DFT results

Within r2SCAN, Cu1 Fe1 O4 Sr2 [C2/m] (pressurized to 1.5 GPa) is found to have a net moment of 0.00 μB per atom.